First-principles data

Crystal	Symmetry	System	Method	Remark	Result
ordered Ta₂.₅Nb₀.₅CN₂	Amm2	-	HSEsol	-	N(E) within ~0.4 eV of E_F 0.178 states/eV per atom
In7Pb2	P-31m	-	r²SCAN	-	N(E) within ~0.4 eV of E_F 0.443 states/eV per atom; Γ-point frequency of the computational cell's topmost phonon branch 105.0 cm^-1
ordered AgInSe₁.₅S₀.₅	Pm	-	r²SCAN	-	N(E) within ~0.4 eV of E_F 0.056 states/eV per atom; Γ-point frequency of the computational cell's topmost phonon branch 342.2 cm^-1; mixing energy relative to AgInS₂ and AgInSe₂ in the Pmn21 structure -3.598 meV per atom
LaHgHfAs₃	P2₁/m	-	optB88-vdW	-	N(E) within ~0.4 eV of E_F 0.258 states/eV per atom
HfTaMn₂	P4/mmm	-	optB86b-vdW	-	N(E) within ~0.4 eV of E_F 0.891 states/eV per atom; degree of spin polarisation around E_F -16.66 %; max. atomic spin moment m_s 0.254 Bohr magnetons
RuPtCuAl₃	I4/mmm	-	optB86b-vdW	-	N(E) within ~0.4 eV of E_F 0.251 states/eV per atom
Ta2WMo	P4/mmm	-	r²SCAN+SOC	-	N(E) within ~0.4 eV of E_F 0.756 states/eV per atom
strontium monogermanide (SrGe)	P2₁/m	-	GGA-PBEsol	-	N(E) within ~0.4 eV of E_F 0.426 states/eV per atom
ordered PtAl₀.₇₅Ga₀.₂₅Ge	P4̄3m	-	r²SCAN	doubtful	N(E) within ~0.4 eV of E_F 0.291 states/eV per atom
Al₃SnCu₂	Fmm2	-	optB86b-vdW	-	N(E) within ~0.4 eV of E_F 0.279 states/eV per atom; mixing energy relative to Al₂Cu and Sn₂Cu in the I4/mcm structure 47.32 meV per atom
BaPdSi₃	Fmm2	-	BLYP	-	N(E) within ~0.4 eV of E_F 0.383 states/eV per atom
TaB₂F₈	C2/m	fixed VB₂F₈ cell	HSE06+D3(BJ)	-	N(E) within ~0.4 eV of E_F 0.218 states/eV per atom
Co₃Ni	Pm3̄m	-	r²SCAN	-	N(E) within ~0.4 eV of E_F 0.832 states/eV per atom; degree of spin polarisation around E_F -69.89 %; max. atomic spin moment m_s 1.962 Bohr magnetons
ordered Hf₀.₈Zr₀.₂S₁.₈Te₀.₂	P3m1	-	r²SCAN+D3(BJ)	-	N(E) within ~0.4 eV of E_F 0.178 states/eV per atom
MgIr₃	Imm2	-	LDA	-	N(E) within ~0.4 eV of E_F 0.559 states/eV per atom
NbAu₄	Fmmm	-	TASK	-	N(E) within ~0.4 eV of E_F 0.450 states/eV per atom
Hf₂ZrNb₆Mo₃	Cmmm	-	BEEF-vdW	-	N(E) within ~0.4 eV of E_F 1.216 states/eV per atom
RhAu	P4/mmm	-	LDA (VWN)	-	N(E) within ~0.4 eV of E_F 1.514 states/eV per atom; max. atomic spin moment m_s 0.000 Bohr magnetons
ZrTi₄MoN₆	P3m1	-	optB88-vdW	-	N(E) within ~0.4 eV of E_F 0.479 states/eV per atom
CaCrOTe	Pmn21	-	AM05	-	N(E) within ~0.4 eV of E_F 0.473 states/eV per atom; degree of spin polarisation around E_F -14.28 %; max. atomic spin moment m_s 2.717 Bohr magnetons
SrNi₂Si₂	I4/mmm	-	GGA-PBEsol	-	N(E) within ~0.4 eV of E_F 0.621 states/eV per atom
ordered Y₂Hf₀.₅Zr₀.₅N₃	C2/m	-	LDA	-	N(E) within ~0.4 eV of E_F 0.193 states/eV per atom
VHfMoC3	P-3m1	-	HISS+SOC	-	N(E) within ~0.4 eV of E_F 0.310 states/eV per atom
W3NbSi2C6	P3m1	-	r²SCAN	-	N(E) within ~0.4 eV of E_F 0.448 states/eV per atom
ordered Ti₃Mo₀.₅W₀.₅Co₂	I4/mmm	-	HSE	-	N(E) within ~0.4 eV of E_F 0.569 states/eV per atom
ordered Ba₀.₇₅Sr₀.₂₅GaSi	P6̄m2	-	r²SCAN	-	N(E) within ~0.4 eV of E_F 0.400 states/eV per atom
Ca4Au4BiSb3	P-43m	-	HSE	-	N(E) within ~0.4 eV of E_F 0.042 states/eV per atom
Mn3W3Si2	R32	-	PBEsol+SOC	-	N(E) within ~0.4 eV of E_F 0.847 states/eV per atom; mixing energy relative to Mn₃Si and W₃Si in the Pm3̄n structure 6.662 meV per atom
V2Se	P4/nmm	-	r²SCAN+rVV10	-	N(E) within ~0.4 eV of E_F 0.760 states/eV per atom
TaCoNi₂	Fmmm	-	AM05	-	N(E) within ~0.4 eV of E_F 1.109 states/eV per atom
titanium trialuminide (TiAl₃)	Fmmm	-	GGA-PBEsol	-	N(E) within ~0.4 eV of E_F 0.461 states/eV per atom
ScAl3	R-3m	on the lattice of YAl3	HISS+SOC	-	N(E) within ~0.4 eV of E_F 0.315 states/eV per atom